Calculated properties

Q: What does ωB97X-D3(BJ) give for gaseous TeH(hmds) (name: (bis(trimethylsilyl)amido)hydridotellurium)?
A: The Te Hirshfeld charge is 0.19 e, the net Hirshfeld charge on the single-atom hydrogen ligand of the central tellurium is -0.01 e and the Hirshfeld charge of the N(SiMe₃)₂ ligand is -0.17 e.